DFT results

We ran r²SCAN on InGaSn₄ (Immm) and found that its electrons per atom (filled shells, Ga 4p) is 1.5, its band centre from the Fermi level (filled shells, Ga 4p) is -3.84 eV, its electrons per atom (filled shells, Sn 5s) is 1.5, its band centre from the Fermi level (filled shells, Sn 5s) is -6.70 eV, its electrons per atom (filled shells, Sn 5p) is 2.4 and its band centre from the Fermi level (filled shells, Sn 5p) is -3.19 eV.

When LiH₂F₃ (Pnma) is calculated with r2SCAN+rVV10, the electrons per atom (filled shells, H 1s) is 0.3, the band centre from the valence band top (filled shells, H 1s) is -5.05 eV, the electrons per atom (filled shells, F 2p) is 5.7 and the band centre from the valence band top (filled shells, F 2p) is -1.51 eV.